Simulation summary

With r²SCAN+rVV10, we obtain for the reaction BuSH → SH* + C4H9* (BuSH = butanethiol) on bare cubic TaN(100), distorted (1.54 nm² cell) (remark: its electronic state is in doubt; the ideal slab's distortion is peculiar to this cell) a C-S distance at the transition state (a bond that the reaction breaks) of 2.39 Å and a lower bound on the transition state's imaginary frequency of 370 cm-1.